vdW-DF-cx gives the (11-20) surface of Be3ZnS2Te2 (space group R3m) (5.8 Å film) (remark: doubtful: it includes the strain energy of another functional's geometry) a specific surface energy of 0.7 J/m².

DFT (r2SCAN) predicts that the (100) surface of SnGeO4 (space group P-421m) (4.6 Å film) has a specific surface energy of 1.0 J/m².

PET-OMAD-S (machine-learned potential) gives the (110) surface of ZrTiGe2Si2 (space group F222) (11.0 Å film) a specific surface energy of 1.9 J/m².

PET-OMat-S (machine-learned potential) predicts that the (010) face of Ta₂O₅ (space group Pmmn) (film thickness 6.6 Å) has a specific surface energy of 0.7 J/m².

EAM (force field) predicts that the (110) face of CsCl-type AlCo (film thickness 12.1 Å) has a specific surface energy of 1.1 J/m².

DFT (PBE) gives the (110) face of IrRu (space group P4/mmm) (film thickness 7.6 Å) a specific surface energy of 3.3 J/m².

DFT (r2SCAN) gives the (110) face of NiPdFeMn (space group P4mm) (film thickness 7.6 Å) (remark: doubtful: it includes the strain energy of another functional's geometry) a specific surface energy of 1.8 J/m².

DFT (r2SCAN) predicts that the (100) surface of orthorhombic Cu2GeSe3 (space group Imm2) (10.1 Å film) (remark: doubtful: it includes the strain energy of another functional's geometry) has a specific surface energy of 0.4 J/m².

MACE-MPA-0 (machine-learned potential) gives the (112̄0) face of 3R-InCuO₂ (film thickness 9.9 Å) a specific surface energy of 0.8 J/m².

PET-OMat-S (machine-learned potential) predicts that the (112̄0) face of Nb₃TiC₂N₂ (space group P6̄m2) (film thickness 6.1 Å) has a specific surface energy of 2.6 J/m².

MACE-MPA-0 (machine-learned potential) predicts that the (110) face of ZnAgTi₂ (space group P4/mmm) (film thickness 6.0 Å) has a specific surface energy of 1.5 J/m².

rigid-ion Morse (force field) gives the (001) face of ordered Zr₀.₅Ti₀.₅O₂ (space group I4₁/a) (film thickness 7.8 Å) a specific surface energy of 1.3 J/m².